First-principles data

crystal, case, functional, remark, log10 of the rate constant of the forward reaction in s⁻¹ at 200 °C, log10 of the rate constant of the forward reaction in s⁻¹ at 300 °C, log10 of the rate constant of the forward reaction in s⁻¹ at 400 °C
splitting of surface-bound Si2H6 into 2 surface-bound SiH3 fragments on the (321) face of molybdenum already carrying 3.6 N(CH3)2 per square nanometer, surface cell area 1.11 nm², harmonic transition-state theory on optB88-vdW//rev-vdW-DF2, "the same calculation in rev-vdW-DF2 missed its lab check on clean surfaces' barriers; an adsorbed state may be short-lived; only a state on top of the layer, and a chemisorbed one may have been missed; it may split as it lands; the layer rearranges into a higher form than its reference, and a lower one may exist; getting through the layer probably has a higher barrier; only an estimate, as no saddle converged", 7.6, 8.0, 8.3
the reaction Ir(C2H4)2(Cp)* → Ir(C2H4)(Cp)* + C2H4* on Ir(111) precovered with 1.9 (Cp) per nm², 1.61 nm² cell, harmonic transition-state theory on RPBE//rev-vdW-DF2, "the layer has a lower arrangement that the search missed; the barrier may be too high, as the path starts above the reactants' lowest state; may be too fast, as any rise to the separated fragments isn't counted; the reactant is unbound in this method, so this means little", -9.9, -5.9, -3.1